Calculated properties

Within DFT (r2SCAN), In2TlRbCl4 (space group P2/m, monoclinic) (under biaxial strain of +3.6% in the (010) plane, other dimensions fixed) is found to have a mean distance to the nearest neighbour of 3.278 Å, a shortest distance from In to its first shell of neighbours of 3.257 Å and a longest distance from In to its first shell of neighbours of 3.345 Å.
Co3ZrB (space group Pm-3m, cubic) (in the ZrRh3B lattice) was studied in DFT (r2SCAN), where its mean distance to the nearest neighbour equals 2.225 Å and its mean distance from the Co site to its 2 nearest neighbours equals 2.055 Å.
Within DFT (r2SCAN), SnZrO4 (space group I-4m2, tetragonal) (under biaxial strain of +2.4% in the (001) plane, other dimensions fixed) is found to have a mean distance to the nearest neighbour of 2.104 Å, a shortest distance from Zr to its first shell of neighbours of 2.114 Å and a longest distance from Zr to its first shell of neighbours of 2.171 Å.
Within DFT (r2SCAN), Zn3HgSe2Te2 (space group R3m, rhombohedral) (ε = +2% along [1-100], all other strain components zero) is found to have a mean distance to the nearest neighbour of 2.566 Å, a shortest distance from Se to its first shell of neighbours of 2.459 Å and a longest distance from Se to its first shell of neighbours of 2.649 Å.
PbCs2Cl2At2 (space group I4/mmm, tetragonal) (ε = +2% along [110], all other strain components zero) was studied in DFT (r2SCAN), where its mean distance to the nearest neighbour equals 3.262 Å, its shortest distance from At to its first shell of neighbours equals 3.285 Å and its longest distance from At to its first shell of neighbours equals 3.285 Å.
Within DFT (r2SCAN), GaAgSiSe4 (space group I-4, tetragonal) (in the AgInSiSe4 lattice) is found to have a mean distance to the nearest neighbour of 2.381 Å and a mean distance from the Ga site to its 4 nearest neighbours of 2.454 Å.
Within DFT (r2SCAN), CuNi2PdSc4 (space group R-3m, rhombohedral) (applied [0001]–[1-100] shear of +3%) is found to have a mean distance to the nearest neighbour of 2.754 Å, a shortest distance from Cu to its first shell of neighbours of 2.749 Å and a longest distance from Cu to its first shell of neighbours of 2.789 Å.
Within DFT (r2SCAN), Ra2AsI (space group R-3m) (-3% uniaxial strain along [11-20], other dimensions held) is found to have a mean distance to the nearest neighbour of 3.438 Å, a shortest distance from As to its first shell of neighbours of 3.323 Å and a longest distance from As to its first shell of neighbours of 3.363 Å.